Simulation summary

Task: estimate the r²SCAN result for Co3Sn4 [C2/m] (no spin) (remark: doubtful: it includes the strain energy of another functional's geometry).
Answer: E − E(FM start) 55.08 meV per Co atom

Task: estimate the r²SCAN result for B2 CoSi (spin-unpolarized) (remark: doubtful: it includes the strain energy of another functional's geometry).
Answer: E − E(FM start) 139.9 meV per Co atom

Task: estimate the LDA result for Co6Ga5Ge [Cmmm] (spin-unpolarized) (remark: doubtful: it includes the strain energy of another functional's geometry).
Answer: E − E(FM start) 1.35 meV per Co atom

Task: estimate the LDA result for CoPt4 [I4/mmm] (spin-unpolarized) (remark: doubtful: it includes the strain energy of another functional's geometry).
Answer: E − E(FM start) 200.4 meV per Co atom

Task: estimate the GGA-PBEsol result for La3CoInS7 [P63] (no spin) (remark: doubtful: the cells may differ in a second way, such as a distortion that only some of them made, so their differences needn't come from the stated change).
Answer: E − E(FM start) 122.7 meV per Co atom

Q: What does HSE06 give for WCo3 [Pm-3n] (spin-unpolarized) (remark: doubtful: it includes the strain energy of another functional's geometry)?
A: The E − E(FM start) is 658.7 meV per Co atom.

Task: estimate the r²SCAN result for Hf2CoIn [P4/mmm] (spins antiparallel between neighbouring (100) planes) (remark: doubtful: it includes the strain energy of another functional's geometry).
Answer: E − E(FM start) 19.67 meV per Co atom

Task: estimate the GGA-PBEsol result for CoAl6 [R-3m] (spins antiparallel between neighbouring (11-20) planes) (remark: doubtful: differences from other cells or methods may come from unequal k-meshes, smearings or other settings).
Answer: E − E(FM start) 19.03 meV per Co atom

Task: estimate the RPA@PBEsol result for CoAu2SnIn [P3m1] (spin-unpolarized) (remark: doubtful: it includes the strain energy of another functional's geometry).
Answer: E − E(FM start) 3.43 meV per Co atom

Task: estimate the AM05 result for NbCo5 [Cmmm] (no spin) (remark: doubtful: it includes the strain energy of another functional's geometry).
Answer: E − E(FM start) 31.48 meV per Co atom

Q: What does r²SCAN give for SrMgCoGa2 [P4/mmm] (spins alternating (001) planes) (remark: doubtful: it includes the strain energy of another functional's geometry)?
A: The E − E(FM start) is 86.98 meV per Co atom.

Task: estimate the SCAN+rVV10 result for Au2CoGeS4 [Pmn21] (spin-unpolarized) (remark: doubtful: it includes the strain energy of another functional's geometry).
Answer: E − E(FM start) 858.1 meV per Co atom

Task: estimate the r²SCAN result for Co3AuSn2 [P-3m1] (spins alternating (11-20) planes) (remark: doubtful: it includes the strain energy of another functional's geometry).
Answer: E − E(FM start) 67.63 meV per Co atom

Task: estimate the HSE06 result for Sc5Co4Sb [P4/mmm] (spin-unpolarized) (remark: doubtful: it includes the strain energy of another functional's geometry).
Answer: E − E(FM start) 465.1 meV per Co atom

Task: estimate the WC result for CoPd4 [I4/m] (no spin) (remark: doubtful: it includes the strain energy of another functional's geometry).
Answer: E − E(FM start) 583.8 meV per Co atom

Task: estimate the r²SCAN result for K2Pd2CoS4 [Fmmm] (spins antiparallel between neighbouring (001) planes) (remark: doubtful: it includes the strain energy of another functional's geometry).
Answer: E − E(FM start) -0.56 meV per Co atom